Calculated properties

r2SCAN+rVV10 gives SiF4 adsorbed on Si(110), with one H on each top Si atom (coverage 0.80 per nm², intact) a closest-contact distance between adsorbate Si and surface H atoms not bonded to each other of 2.89 Å and a largest Δr(Si–F) upon adsorption of 0.002 Å.